Simulation summary

Lu2PdC3 (space group P4/nmm)
functional: r²SCAN
mean Pd 3d5/2 core-level shift due to screening: 0.53 eV